{"formula": "initially bare AlN(10-10), after adsorbing 6.5 HF per nm²", "case": "reaction HF(g) → HF(surface, split or whole), 0.93 nm² cell", "xc": "r²SCAN+rVV10", "remark": "not checked against measurements", "mean ΔE_rxn from zero up to this coverage [eV]": -3.69, "average ΔE of reaction over the coverage range from 4.3 per nm² to the present coverage [eV]": -3.44}
{"formula": "In-Ga-Zn oxide (amorphous, 1:1:4 metal atomic ratio)", "case": "O atom (neighbours Zn at 1.89 Å (which has 4 O), Zn at 1.99 Å (4 O), Zn at 2.03 Å (4 O), Zn at 2.08 Å (4 O)), defect-free, quenched sample 4, 1 eV broadening, energy scale calibrated to ZnO's measured peak", "xc": "r²SCAN with a full core hole", "remark": "not checked against measurements; a learned potential made the glass", "oxygen K-edge photoabsorption cross section at peak 1 of 2 [Mb]": 1.11, "O K-edge XANES peak height (absolute cross section, 2nd of 2 peaks) [Mb]": 0.54}
{"formula": "As-doped 2H-WSe2 (P63/mmc) with 1% of Se sites substituted (3.2×10²⁰ cm⁻³)", "case": "bulk layered crystal, periodic array of neutral dopants, at the undoped r2SCAN+rVV10 lattice, no spin-orbit coupling", "xc": "TASK on r²SCAN+rVV10 geometries", "remark": "not checked against measurements", "energy of the conduction valley at 0.25 of the way from K to H relative to the band edge (undoped host) [eV]": 0.186, "change on doping in the energy of the conduction valley at 0.25 of the way from K to H relative to the band edge [eV]": -0.002, "depth of the valence valley at K below the valence band edge (undoped host) [eV]": 0.222, "change on doping in the depth of the valence valley at K below the valence band edge [eV]": -0.015}
{"formula": "gas-phase reaction Si(CH3)3(N(CH3)2) + Si(OH)3(Si(OH)3) → Si(CH3)3(Si(OH)3) + Si(OH)3(N(CH3)2)", "case": "second reactant: a molecular model of an oxygen vacancy, which is an Si-Si bond; surface modeled: silica", "xc": "r²SCAN-D4//ωB97X-D3(BJ)", "remark": "not checked against measurements", "molar reaction enthalpy ΔrH at T = 298 K [kJ mol⁻¹]": -18.2}
{"formula": "gaseous CoCl", "case": "name: cobalt monochloride", "xc": "ωB97M-V//ωB97X-D3(BJ)", "ΔE_relax (anion, neutral geometry → anion geometry) [eV]": -0.08}
{"formula": "clean monoclinic HfO2(-111) surface", "case": "C atom (bonded to H and 2 C) of intact adsorbed hexafluoroacetylacetone (enol), coverage 0.76 per nm²", "xc": "PBEsol ΔSCF on r²SCAN+rVV10 geometries", "remark": "its lab check passed, but had no case like this; at best metastable, as a reacted form is lower", "C 1s core-electron binding energy (CEBE) from the adsorbate-free substrate's vacuum level on a scale anchored to one measured line [eV]": 289.76}
{"formula": "Si3N4 (amorphous, 4.3 NH2 + 4.3 NH per nm²)", "case": "Cl atom (bonded to Si) of intact adsorbed SiH2Cl2, coverage 0.86 per nm²", "xc": "r²SCAN ΔSCF on r²SCAN+rVV10 geometries", "remark": "not checked against measurements; one small patch, and a learned potential made the glass; the surface is metastable, as it has a lower form", "Cl 2p3/2 core-level shift (CLS) from the line of Cl bound to Si in gas-phase SiH2Cl2 [eV]": -2.70, "Cl 2p3/2 XPS shift due to initial-state effects, relative to Si-bound Cl in SiH2Cl2 vapor [eV]": -1.46, "screening term in ΔEB(Cl 2p3/2) relative to Si-bound Cl in SiH2Cl2(g) [eV]": -1.24}
{"formula": "gaseous Ga(OAc)", "case": "name: (acetato)gallium", "xc": "B2GP-PLYP-D3(BJ)//ωB97X-D3(BJ)", "remark": "not checked against measurements", "ionisation energy (vertical) [eV]": 9.16, "adiabatic ionization potential [eV]": 8.90}